Calculated properties

LiFeF4 (I41/amd) by PBE (remark: not the ground state) → energy of formation -2.38 eV per atom